Simulation summary

When Fr2RbH3 (I4/mmm) is calculated with r2SCAN+D3(BJ)-ATM, the lowest optical phonon at the zone centre (negative if imaginary) is 23.58 cm⁻¹, the mean electronic relative permittivity is 3.070, the long-wavelength refractive index (mean over directions) is 1.752 and the birefringence (extraordinary less ordinary index) is -0.013. When Ca4BiTeSBr (I-4m2) is calculated with BEEF-vdW, the bulk modulus is 34 GPa. We ran HISS on CoAsTe (Pmn21) (remark: doubtful) and found that its calculated band gap is 0.21 eV. We ran PET-OMat-S (machine-learned potential) on MnCo2Ga3 (P4/mmm) and found that its formation energy is -0.22 eV/atom. We ran HSE06 on W2CrFe (Fm-3m) (same cell size and shape as Ta2CrFe) and found that its density of states within about 0.2 eV of the Fermi level is 0.376 states/eV per atom, its spin polarisation near the Fermi level is 16.84 % and its largest spin moment on one atom is 2.970 μB. We ran r2SCAN+rVV10 on TiNb2Rh3 (P4/mmm) and found that its density of states within about 0.2 eV of the Fermi level is 0.688 states/eV per atom. We ran HSE06 on ZnCd2S2Se (P1) and found that its calculated band gap is 1.40 eV. We ran HSE06 on Mg2Cd5STe6 (R3m) (biaxially strained by +2.4% in the (0001) plane, cell otherwise fixed) (remark: without LO-TO splitting) and found that its highest zone-center phonon frequency is 349 cm-1. We ran PET-OMAD-S (machine-learned potential) on TiWAu (P-3m1) and found that its bulk modulus is 191 GPa. In experiments on Zn2SiO4 (R-3), the formation enthalpy is -1636.7 kJ/mol (298 K). When Zn2SiO4-II is calculated with PBEsol, the formation energy is -2.07 eV/atom. We ran LDA on ScCoC2 (Amm2) and found that its bulk modulus is 212 GPa. We ran PET-OMat-S (machine-learned potential) on Na2SrPbCl6 (R3) ([11-20], [1-100] shear strain component = +1.12%) and found that its energy relative to the unstrained cell is 0.107 meV/atom and its shear stress is 0.097 GPa. When BaMgGa3 (I-4m2) is calculated with PBEsol (remark: without LO-TO splitting), the highest zone-center phonon frequency is 234 cm-1. We ran r2SCAN on Sn4SSeTe2 (R-3m) (same cell size and shape as Pb4SSeTe2) and found that its mean distance to the nearest neighbour is 3.110 Å and its mean distance from the Sn site to its 6 nearest neighbours is 3.153 Å. We ran PBEsol on infinite-layer SrCuO2 (P4/mmm) ((001)-plane biaxial strain: -0.8%) and found that its density of states within about 0.2 eV of the Fermi level is 0.173 states/eV per atom, its mean Fermi velocity is 6.884 10⁵ m/s, its energy relative to the unstrained cell is 2.125 meV/atom and its mean in-plane stress, positive in tension is -3.067 GPa. When Sr2Fe2OS2H2 (I4/mmm) is calculated with MACE-MPA-0 (machine-learned potential), the elastic constant C44 is 28.70 GPa, the Poisson's ratio (Hill average) is 0.264, the longitudinal speed of sound in a polycrystal is 4.481 km/s, the transverse speed of sound in a polycrystal is 2.538 km/s and the elastic Debye temperature is 327.6 K.